Calculated properties

r2SCAN run on Rb2CuAsO4 (P21/m) finished: nearest neighbours (As–O) = 1.67 Å, nearest neighbours (Cu–O) = 1.82 Å, nearest neighbours (Rb–O) = 2.79 Å
r²SCAN+rVV10 run on K2Sc2SnS6 (C2/m) finished: nearest neighbours (Sn–S) = 2.56 Å, nearest neighbours (Sc–S) = 2.59 Å, nearest neighbours (K–S) = 3.15 Å
r²SCAN+U run on K2Ni(H2P2O7)2·2H2O (P-1) finished: nearest neighbours (H–O) = 0.98 Å, nearest neighbours (P–O) = 1.50 Å, nearest neighbours (Ni–O) = 2.06 Å, nearest neighbours (K–O) = 2.76 Å
r2SCAN run on SrCuIn (C2/m) finished: nearest neighbours (Cu–Cu) = 2.54 Å, nearest neighbours (Cu–In) = 2.74 Å, nearest neighbours (Sr–Cu) = 3.18 Å
r2SCAN run on Li2AgP2O7 (C2/c) finished: nearest neighbours (P–O) = 1.49 Å, nearest neighbours (Li–O) = 1.90 Å, nearest neighbours (Ag–O) = 2.11 Å
r²SCAN+U run on Np2O4F (C2/m) finished: nearest neighbours (Np–O) = 2.21 Å, nearest neighbours (Np–F) = 2.27 Å
r2SCAN run on La3Pd4Al2 (C2/m) finished: nearest neighbours (Pd–Al) = 2.58 Å, nearest neighbours (La–Pd) = 2.95 Å
r²SCAN+rVV10 run on CsZnSbSe3 (P21/m) finished: nearest neighbours (Zn–Se) = 2.46 Å, nearest neighbours (Sb–Se) = 2.62 Å, nearest neighbours (Cs–Se) = 3.61 Å
r2SCAN run on Ba2Ir4In13 (Cmc21) finished: nearest neighbours (Ir–In) = 2.60 Å, nearest neighbours (Ba–In) = 3.43 Å
r²SCAN+rVV10 run on K7BiO2 (Cmmm) finished: nearest neighbours (K–O) = 2.63 Å, nearest neighbours (K–Bi) = 3.68 Å
r2SCAN run on Mn2Pu3N6 (I4/mmm) finished: nearest neighbours (Mn–N) = 1.86 Å, nearest neighbours (Pu–N) = 2.28 Å
r2SCAN run on Ca2GaVO6 (P21/c) finished: nearest neighbours (V–O) = 1.87 Å, nearest neighbours (Ga–O) = 1.96 Å, nearest neighbours (Ca–O) = 2.33 Å
r2SCAN run on Ti3SnC (Cmcm) finished: nearest neighbours (Ti–C) = 2.11 Å, nearest neighbours (Ti–Sn) = 2.86 Å
r²SCAN+U run on Ca4Ni5Te3O18 (C2/c) finished: nearest neighbours (Te–O) = 1.90 Å, nearest neighbours (Ni–O) = 1.93 Å, nearest neighbours (Ca–O) = 2.20 Å
r2SCAN run on CoPt3Cu2 (Cmmm) finished: nearest neighbours (Co–Pt) = 2.62 Å, nearest neighbours (Pt–Cu) = 2.63 Å
r2SCAN run on BaNi2S4 (P21/m) finished: nearest neighbours (S–S) = 2.11 Å, nearest neighbours (Ni–S) = 2.19 Å, nearest neighbours (Ba–S) = 3.17 Å
r2SCAN run on K2TcF6 (potassium hexafluorotechnetate(IV)) (P42/mnm) finished: nearest neighbours (Tc–F) = 1.94 Å, nearest neighbours (K–F) = 2.58 Å
r2SCAN run on MgFe6Ga6 (Immm) finished: nearest neighbours (Fe–Fe) = 2.49 Å, nearest neighbours (Fe–Ga) = 2.54 Å, nearest neighbours (Mg–Ga) = 2.66 Å
r²SCAN+U run on Ni(SeO3)2 (P21/c) finished: nearest neighbours (Se–O) = 1.72 Å, nearest neighbours (Ni–O) = 1.86 Å
r2SCAN run on Sc4MgCu5 (P4/mmm) finished: nearest neighbours (Mg–Cu) = 2.77 Å, nearest neighbours (Sc–Cu) = 2.77 Å
r²SCAN+rVV10 run on MnCr4Te8 (R-3m) finished: nearest neighbours (Cr–Te) = 2.72 Å, nearest neighbours (Mn–Te) = 2.80 Å
r²SCAN+rVV10 run on Tc2O5F4 (P21/c) finished: nearest neighbours (Tc–O) = 1.65 Å, nearest neighbours (Tc–F) = 1.84 Å
r²SCAN+rVV10 run on C2H6BaN8O4 (C2/c) finished: nearest neighbours (O–H) = 0.98 Å, nearest neighbours (N–H) = 1.06 Å, nearest neighbours (C–O) = 1.27 Å, nearest neighbours (N–N) = 1.30 Å, nearest neighbours (Ba–O) = 2.80 Å
r2SCAN run on BaAg3Zn2 (Cmcm) finished: nearest neighbours (Ag–Zn) = 2.65 Å, nearest neighbours (Ba–Ag) = 3.44 Å